Formula  Space group  Case  Functional  Remark  Result
AgCu3In  P-1  (001) surface, 18.2 Å film  N12  -  electronic DOS in a window of about ±0.2 eV centered on the Fermi energy 0.318 states/eV per atom
Ca3Au2AgIn3 intermetallic  P-62m  (10-10) surface plane, 6.8 Å film  WC  doubtful  electronic DOS in a window of about ±0.2 eV centered on the Fermi energy 0.513 states/eV per atom
NbW  -  (111) film, about 7 Å thick, with V for the outermost Nb  r²SCAN+SOC  -  electronic DOS in a window of about ±0.2 eV centered on the Fermi energy 0.789 states/eV per atom; highest spin moment of any atom 1.944 μB; maximum on-site orbital magnetic moment (absolute value) 0.146 μB
Sc5Si2Te2  -  (001) surface slab, about 11 Å thick (on the ordered crystal's own axes), with La for the outermost Sc  PBEsol  -  electronic DOS in a window of about ±0.2 eV centered on the Fermi energy 0.958 states/eV per atom
Sc3Pd2  P4/mmm  (101) surface, 12.8 Å film  N12  -  electronic DOS in a window of about ±0.2 eV centered on the Fermi energy 1.084 states/eV per atom
Pd8SnSb2  C2/m  (110) surface, 7.8 Å film  PBEsol  -  electronic DOS in a window of about ±0.2 eV centered on the Fermi energy 0.542 states/eV per atom
ZrCu2Ga intermetallic  Fm-3m  (110) surface plane, 8.7 Å film  rev-vdW-DF2  -  electronic DOS in a window of about ±0.2 eV centered on the Fermi energy 0.451 states/eV per atom
WPtCu  P4/nmm  (100) surface, 4.1 Å film  r2SCAN  -  electronic DOS in a window of about ±0.2 eV centered on the Fermi energy 0.726 states/eV per atom
(010)-oriented Y6N5F surface  C2/m  10.3 Å film  HSE06  -  electronic DOS in a window of about ±0.2 eV centered on the Fermi energy 0.171 states/eV per atom
Mg4PdAu2 intermetallic  -  (0001) surface slab, about 15 Å thick (on the ordered crystal's own axes)  PBEsol  -  electronic DOS in a window of about ±0.2 eV centered on the Fermi energy 0.370 states/eV per atom
IrO3 (iridium oxide)  R-3c  (11-20) surface plane, 9.6 Å film  PBEsol  -  electronic DOS in a window of about ±0.2 eV centered on the Fermi energy 0.541 states/eV per atom
La2Ni2Ga intermetallic  P4/mbm  -  LDA  -  electronic DOS in a window of about ±0.2 eV centered on the Fermi energy 0.676 states/eV per atom
(100)-oriented Ti2Sr2As2OF2 surface  I4/mmm  6.0 Å film  PBEsol  -  electronic DOS in a window of about ±0.2 eV centered on the Fermi energy 0.667 states/eV per atom
CoCu  P4/nmm  (100) surface, 5.4 Å film  PBEsol  -  electronic DOS in a window of about ±0.2 eV centered on the Fermi energy 1.009 states/eV per atom; spin polarization ratio near the Fermi energy -63.98 %; highest spin moment of any atom 1.766 μB
Sc2Se (scandium selenide)  Pnma  (100) surface plane, 10.8 Å film  PBEsol  -  electronic DOS in a window of about ±0.2 eV centered on the Fermi energy 1.045 states/eV per atom
YAuSi (yttrium gold silicide)  P-62m  (10-10) surface plane, 6.0 Å film  LDA  -  electronic DOS in a window of about ±0.2 eV centered on the Fermi energy 0.571 states/eV per atom